Calculated properties

InGa6As7 [R3], Sb substituting for As (site 2 of 3), 1 in 14; r²SCAN; substitution energy: 0.69 eV
α-Ta2C [P-3m1], Cr substituting for Ta, 1 in 18; HSE06; density of states within about 0.4 eV of the Fermi level: 0.253 states/eV per atom
TiTa3C4(11-20) slab [R-3m], 6.2 Å thick; optPBE-vdW; density of states within about 0.2 eV of the Fermi level: 0.463 states/eV per atom
Al4Ga3MgSr2 [C222], Si_Ga (5-fold site), 1 of 9 replaced; r²SCAN; density of states within about 0.4 eV of the Fermi level: 0.250 states/eV per atom
Mn2IrCo3Ga2 [P-4m2], neutral Ga-on-Ir antisite, 32-atom cell; PBEsol; density of states within about 0.4 eV of the Fermi level: 0.594 states/eV per atom; spin polarisation near the Fermi level: 52.83 %; net spin moment of the cell: 32.63 μB; largest spin moment on one atom: 2.783 μB
Pt5Rh6Ta [Cmmm], Ta_Pt^0 (site 2 of 3), cell size N_atoms = 36; r²SCAN; mean outward shift of the defect site's first shell of neighbours: -0.018 Å; largest shift of a host atom: 0.089 Å
Li2TeI6 [R-3], sheet, 1 layer; rVV10; computed smallest direct gap: 1.944 eV
Ga5NP3As [R3m]; PBEsol (remark: without LO-TO splitting); highest zone-center phonon: 579 cm-1
AlTi4SiC2 [P-6m2], Hf_Ti (site 1 of 2), 1 of 16 replaced; r2SCAN+D3(BJ); density of states within about 0.4 eV of the Fermi level: 0.373 states/eV per atom
AgPS [Pnma]; HSE06; formation energy: -0.17 eV/atom
AlGa2In5N8 [P3m1], Vac_N^0 (site 7 of 8), 48 atoms per supercell, pure elements as reference; r²SCAN; formation energy: 1.74 eV
LaCaS2(110) slab [P4/mmm], 8.6 Å thick; HISS+SOC (remark: doubtful: it includes the strain energy of another functional's geometry); surface energy: 0.56 J/m2
Sc5YC2 [C2/m]; PET-OMAD-S (machine-learned potential); transverse speed of sound in a polycrystal: 3.416 km/s; elastic Debye temperature: 417.2 K
D022 Pt3V, Fe_Pt (site 2 of 2), 1 of 24 replaced; r2SCAN+rVV10 (remark: doubtful: it includes the strain energy of another functional's geometry); substitution energy: 0.50 eV
1T'-MoTe2, free-standing 2D crystal, layer number N = 1; LDA; computed band gap: 0.00 eV [measured: MoTe2 (1T', P21/m): optical gap 0.06 eV (monolayer, mechanically exfoliated, approximate, FTIR absorption)]
GaZnMn2(110) slab [Fm-3m], 6.2 Å thick; PBEsol; computed band gap: 0.00 eV